Calculated properties

Calculations on Dion–Jacobson layered perovskite Nb₂LaCsO₇ with r²SCAN yield a bulk over shear modulus of 1.79, a longitudinal sound speed of 5.14 km/s, a transverse sound speed of 2.91 km/s, a mean sound speed of 3.23 km/s, a Debye temperature of 384 K and a minimum lattice thermal conductivity of 0.97 W/(m K).
Calculations on rhombohedral In₄Pd₂IrBa (R3̄m) with r²SCAN (remark: metallic, and in good metals electrons carry most of the heat) yield a bulk over shear modulus of 2.27, a longitudinal sound speed of 3.49 km/s, a transverse sound speed of 1.84 km/s, a mean sound speed of 2.06 km/s, a Debye temperature of 215 K and a minimum lattice thermal conductivity of 0.49 W/(m K).
With r²SCAN, we obtain for FeRh3Zn2 (P4/mmm) (remark: metallic, and in good metals electrons carry most of the heat) a bulk over shear modulus of 2.20, a longitudinal sound speed of 5.63 km/s, a transverse sound speed of 2.99 km/s, a mean sound speed of 3.34 km/s, a Debye temperature of 420 K and a minimum lattice thermal conductivity of 1.1 W/(m K).
Calculations on tetragonal ThPSe (P4/nmm) with r²SCAN (remark: metallic, and in good metals electrons carry most of the heat) yield a bulk over shear modulus of 2.12, a longitudinal sound speed of 4.35 km/s, a transverse sound speed of 2.34 km/s, a mean sound speed of 2.61 km/s, a Debye temperature of 272 K and a minimum lattice thermal conductivity of 0.61 W/(m K).
Calculations on monoclinic Sn₄Mg₂Sr (C2/c) with r²SCAN (remark: metallic, and in good metals electrons carry most of the heat) yield a bulk over shear modulus of 3.64, a longitudinal sound speed of 3.29 km/s, a transverse sound speed of 1.48 km/s, a mean sound speed of 1.66 km/s, a Debye temperature of 164 K and a minimum lattice thermal conductivity of 0.38 W/(m K).
Calculations on hexagonal ordered Mg₂PtIn₀.₅Al₀.₅ (P6̄m2) with r²SCAN (remark: metallic, and in good metals electrons carry most of the heat) yield a bulk over shear modulus of 2.14, a longitudinal sound speed of 4.67 km/s, a transverse sound speed of 2.51 km/s, a mean sound speed of 2.80 km/s, a Debye temperature of 314 K and a minimum lattice thermal conductivity of 0.76 W/(m K).
With r²SCAN, we obtain for rhombohedral Pt₂PdSc₄ (R3̄m) (remark: metallic, and in good metals electrons carry most of the heat) a bulk over shear modulus of 2.60, a longitudinal sound speed of 4.64 km/s, a transverse sound speed of 2.34 km/s, a mean sound speed of 2.62 km/s, a Debye temperature of 290 K and a minimum lattice thermal conductivity of 0.72 W/(m K).
With r²SCAN, we obtain for trigonal Al₂Zn₃Cu₄ (P3̄m1) (remark: metallic, and in good metals electrons carry most of the heat) a bulk over shear modulus of 2.64, a longitudinal sound speed of 5.21 km/s, a transverse sound speed of 2.61 km/s, a mean sound speed of 2.93 km/s, a Debye temperature of 373 K and a minimum lattice thermal conductivity of 1.1 W/(m K).